SrB2C2 in I4/mcm, no. 140 by r2SCAN -> conduction-band density-of-states effective mass 1.3 m0, effective density of states for electrons at T = 300 K 3.7e+19 per cm³, energy separation to the next conduction band 2.41 eV, hole mass 0.55 m0, valence band DOS mass 1.7 m0, valence band effective density of states Nv at 300 K 5.4e+19 per cm³
Li4Tm3YS8 in R-3m, no. 166 by r2SCAN -> conduction-band density-of-states effective mass 1.0 m0, effective density of states for electrons at T = 300 K 2.6e+19 per cm³, energy separation to the next conduction band 0.00 eV, hole mass 0.96 m0, valence band DOS mass 2.8 m0, valence band effective density of states Nv at 300 K 1.2e+20 per cm³
cubic potassium hexafluoroantimonate(V) by r2SCAN -> conduction-band density-of-states effective mass 0.90 m0, effective density of states for electrons at T = 300 K 2.2e+19 per cm³, energy separation to the next conduction band 0.79 eV, hole mass 35 m0, valence band DOS mass 17 m0, valence band effective density of states Nv at 300 K 1.7e+21 per cm³
LaZrTa3O11 in C2 by r2SCAN -> conduction-band density-of-states effective mass 8.2 m0, effective density of states for electrons at T = 300 K 5.9e+20 per cm³, energy separation to the next conduction band 0.02 eV, hole mass 1.9 m0, valence band DOS mass 2.2 m0, valence band effective density of states Nv at 300 K 8e+19 per cm³
C14H4N2O8Pb2 in C2/c, no. 15 by r2SCAN+rVV10 -> conduction-band density-of-states effective mass 4.0 m0, effective density of states for electrons at T = 300 K 2e+20 per cm³, energy separation to the next conduction band 0.00 eV, hole mass 3.1 m0, valence band DOS mass 2.8 m0, valence band effective density of states Nv at 300 K 1.2e+20 per cm³
CeBi2MnO6 in R3, no. 146 by r2SCAN+U -> conduction-band density-of-states effective mass 34 m0, effective density of states for electrons at T = 300 K 5e+21 per cm³, separation between the lowest conduction band and the next one of the same spin 0.15 eV, exchange splitting between the conduction band minima of the two spin channels 0.09 eV, hole mass 3.4 m0, valence band DOS mass 7.0 m0
Sr2GeTe4 in Ama2 by r2SCAN+rVV10 -> conduction-band density-of-states effective mass 0.30 m0, effective density of states for electrons at T = 300 K 4.2e+18 per cm³, energy separation to the next conduction band 1.04 eV, hole mass 1.1 m0, valence band DOS mass 1.9 m0, valence band effective density of states Nv at 300 K 6.6e+19 per cm³
Zn2Si2SbAs3 in C2 by r2SCAN -> conduction-band density-of-states effective mass 0.15 m0, effective density of states for electrons at T = 300 K 1.5e+18 per cm³, energy separation to the next conduction band 0.64 eV, hole mass 0.32 m0, valence band DOS mass 0.40 m0, valence band effective density of states Nv at 300 K 6.3e+18 per cm³
SbH2Cl6 in C2/c, no. 15 by r2SCAN+rVV10 -> conduction-band density-of-states effective mass 13 m0, effective density of states for electrons at T = 300 K 1.1e+21 per cm³, separation between the lowest conduction band and the next one of the same spin 0.00 eV, hole mass 4.1 m0, valence band DOS mass 3.1 m0, valence band effective density of states Nv at 300 K 1.3e+20 per cm³
C7H6BFO2 in P-1 by r2SCAN+rVV10 -> conduction-band density-of-states effective mass 4.0 m0, effective density of states for electrons at T = 300 K 2e+20 per cm³, energy separation to the next conduction band 0.03 eV, hole mass 3.2 m0, valence band DOS mass 3.8 m0, valence band effective density of states Nv at 300 K 1.8e+20 per cm³
Na2RuF6 in P42/mnm by r2SCAN -> conduction-band density-of-states effective mass 30 m0, effective density of states for electrons at T = 300 K 4.1e+21 per cm³, separation between the lowest conduction band and the next one of the same spin 0.00 eV, valence band DOS mass 30 m0, valence band effective density of states Nv at 300 K 4.2e+21 per cm³, ΔE to next VB (same spin) 0.00 eV
C24H14N2 in P21 by r2SCAN+rVV10 -> conduction-band density-of-states effective mass 8.3 m0, effective density of states for electrons at T = 300 K 6e+20 per cm³, energy separation to the next conduction band 0.00 eV, hole mass 14 m0, valence band DOS mass 6.5 m0, valence band effective density of states Nv at 300 K 4.2e+20 per cm³
Rb3ScPu2S6 in C2/m, no. 12 by r2SCAN+rVV10 -> conduction-band density-of-states effective mass 14 m0, effective density of states for electrons at T = 300 K 1.3e+21 per cm³, separation between the lowest conduction band and the next one of the same spin 0.00 eV, valence band DOS mass 23 m0, valence band effective density of states Nv at 300 K 2.8e+21 per cm³, ΔE to next VB (same spin) 0.00 eV
Sr2As2O7 (strontium pyroarsenate) in C2/m, no. 12 by r2SCAN -> conduction-band density-of-states effective mass 0.51 m0, effective density of states for electrons at T = 300 K 9.2e+18 per cm³, energy separation to the next conduction band 2.54 eV, hole mass 3.8 m0, valence band DOS mass 4.4 m0, valence band effective density of states Nv at 300 K 2.3e+20 per cm³
AgRu(SO4)2 in C2/m, no. 12 by r2SCAN -> conduction-band density-of-states effective mass 22 m0, effective density of states for electrons at T = 300 K 2.6e+21 per cm³, separation between the lowest conduction band and the next one of the same spin 1.21 eV, hole mass 9.1 m0, valence band DOS mass 6.6 m0, valence band effective density of states Nv at 300 K 4.3e+20 per cm³
Tl3NdTm2Se6 in C2/m, no. 12 by r2SCAN+rVV10 -> conduction-band density-of-states effective mass 3.4 m0, effective density of states for electrons at T = 300 K 1.5e+20 per cm³, energy separation to the next conduction band 0.02 eV, hole mass 0.28 m0, valence band DOS mass 0.31 m0, valence band effective density of states Nv at 300 K 4.3e+18 per cm³
Lu2(CN2)3 in R-3c by r2SCAN -> conduction-band density-of-states effective mass 6.5 m0, effective density of states for electrons at T = 300 K 4.1e+20 per cm³, energy separation to the next conduction band 0.01 eV, hole mass 2.1 m0, valence band DOS mass 7.8 m0, valence band effective density of states Nv at 300 K 5.5e+20 per cm³
KNi3AlSi3O10(OH)2 in P1, no. 1 by r2SCAN+U -> conduction-band density-of-states effective mass 0.34 m0, effective density of states for electrons at T = 300 K 5e+18 per cm³, separation between the lowest conduction band and the next one of the same spin 0.62 eV, exchange splitting between the conduction band minima of the two spin channels 0.06 eV, hole mass 3.4 m0, valence band DOS mass 3.7 m0
Ca2RuO4 (dicalcium ruthenate) in Pbca, no. 61 by r2SCAN -> conduction-band density-of-states effective mass 7.5 m0, effective density of states for electrons at T = 300 K 5.2e+20 per cm³, separation between the lowest conduction band and the next one of the same spin 0.00 eV, hole mass 2.9 m0, valence band DOS mass 10 m0, valence band effective density of states Nv at 300 K 8.5e+20 per cm³
Cs2ReO2S2 in C2/c, no. 15 by r2SCAN+rVV10 -> conduction-band density-of-states effective mass 11 m0, effective density of states for electrons at T = 300 K 9.3e+20 per cm³, separation between the lowest conduction band and the next one of the same spin 0.00 eV, hole mass 11 m0, valence band DOS mass 9.9 m0, valence band effective density of states Nv at 300 K 7.8e+20 per cm³
RbSbSe2 in P-1 by r2SCAN+rVV10 -> conduction-band density-of-states effective mass 2.2 m0, effective density of states for electrons at T = 300 K 8.3e+19 per cm³, energy separation to the next conduction band 0.01 eV, hole mass 3.0 m0, valence band DOS mass 6.5 m0, valence band effective density of states Nv at 300 K 4.2e+20 per cm³
BaGaPO in P3m1, no. 156 by r2SCAN -> conduction-band density-of-states effective mass 1.0 m0, effective density of states for electrons at T = 300 K 2.7e+19 per cm³, energy separation to the next conduction band 1.30 eV, hole mass 0.51 m0, valence band DOS mass 1.2 m0, valence band effective density of states Nv at 300 K 3.2e+19 per cm³
Cs3US4 in Cmmm, no. 65 by r2SCAN+rVV10 -> conduction-band density-of-states effective mass 15 m0, effective density of states for electrons at T = 300 K 1.4e+21 per cm³, separation between the lowest conduction band and the next one of the same spin 0.00 eV, valence band DOS mass 24 m0, valence band effective density of states Nv at 300 K 3e+21 per cm³, ΔE to next VB (same spin) 0.11 eV
LiPbPaS4 in Imma, no. 74 by r2SCAN+rVV10 -> conduction-band density-of-states effective mass 8.2 m0, effective density of states for electrons at T = 300 K 5.9e+20 per cm³, energy separation to the next conduction band 0.06 eV, hole mass 1.1 m0, valence band DOS mass 4.8 m0, valence band effective density of states Nv at 300 K 2.6e+20 per cm³
ZnMn2F6 in P4_2/mnm, no. 136 by r2SCAN+U -> conduction-band density-of-states effective mass 0.50 m0, effective density of states for electrons at T = 300 K 9e+18 per cm³, separation between the lowest conduction band and the next one of the same spin 1.67 eV, hole mass 4.2 m0, valence band DOS mass 23 m0, valence band effective density of states Nv at 300 K 2.8e+21 per cm³
ordered In0.5Ga0.5Te0.5Se0.5 in P3m1, no. 156 by r2SCAN+rVV10 -> conduction-band density-of-states effective mass 0.18 m0, effective density of states for electrons at T = 300 K 1.9e+18 per cm³, energy separation to the next conduction band 2.70 eV, hole mass 0.30 m0, valence band DOS mass 1.1 m0, valence band effective density of states Nv at 300 K 2.8e+19 per cm³
BaCeAg2Cl8 in P-1, no. 2 by r2SCAN+rVV10 -> conduction-band density-of-states effective mass 20 m0, effective density of states for electrons at T = 300 K 2.2e+21 per cm³, energy separation to the next conduction band 0.01 eV, hole mass 3.2 m0, valence band DOS mass 5.9 m0, valence band effective density of states Nv at 300 K 3.6e+20 per cm³
Na2BaP2O7 in R32, no. 155 by r2SCAN -> conduction-band density-of-states effective mass 0.60 m0, effective density of states for electrons at T = 300 K 1.2e+19 per cm³, energy separation to the next conduction band 2.14 eV, hole mass 10 m0, valence band DOS mass 16 m0, valence band effective density of states Nv at 300 K 1.5e+21 per cm³
Ba2MgMo4O10(SeO3)4 in P1, no. 1 by r2SCAN+U -> conduction-band density-of-states effective mass 9.1 m0, effective density of states for electrons at T = 300 K 6.9e+20 per cm³, separation between the lowest conduction band and the next one of the same spin 0.19 eV, exchange splitting between the conduction band minima of the two spin channels 0.20 eV, valence band DOS mass 12 m0, valence band effective density of states Nv at 300 K 1.1e+21 per cm³
Ag9AlS6 in P1, no. 1 by r2SCAN -> conduction-band density-of-states effective mass 0.14 m0, effective density of states for electrons at T = 300 K 1.4e+18 per cm³, energy separation to the next conduction band 2.38 eV, hole mass 1.5 m0, valence band DOS mass 2.4 m0, valence band effective density of states Nv at 300 K 9.5e+19 per cm³
ordered Rb0.5Na0.5ZnBr3 in C2/c, no. 15 by r2SCAN+rVV10 -> conduction-band density-of-states effective mass 0.41 m0, effective density of states for electrons at T = 300 K 6.6e+18 per cm³, energy separation to the next conduction band 0.97 eV, hole mass 9.9 m0, valence band DOS mass 7.9 m0, valence band effective density of states Nv at 300 K 5.6e+20 per cm³
Cd3SiO5 (tricadmium silicate) in P4/nmm, no. 129 by r2SCAN -> conduction-band density-of-states effective mass 0.28 m0, effective density of states for electrons at T = 300 K 3.7e+18 per cm³, energy separation to the next conduction band 3.28 eV, hole mass 1.7 m0, valence band DOS mass 3.1 m0, valence band effective density of states Nv at 300 K 1.4e+20 per cm³